Computed values

(2×1)-reconstructed Si(100) surface with each dimer atom capped by a single H, band of the C-C stretch of CH3 bonded to C (mixed with the C-C stretch of CH2 bonded to C and Si; one mode per cell) at the reacting site after the step Si-H* + Si(nPr)Cl3 → Si-Si(nPr)Cl2* + HCl, simulation cell of 1.2 nm²
functional: GGA-PBEsol
remark: the product may have lower forms
average length of the bonds undergoing the stretching vibration: 1.521 angstrom

dissociation step Zn(C₂H₅)₂(ad) → Zn(C₂H₅)(ad) + C₂H₅(ad) on Ir(111) precovered with 4.8 × 10¹⁴ C₂H₅/cm², A = 1.03 nm²
functional: RPBE//rev-vdW-DF2
transition-state energy referenced to the vapor-phase reactant: 1.40 eV
transition-state destabilization relative to the clean surface, both energies referenced to the gas (positive = less stable): 1.42 eV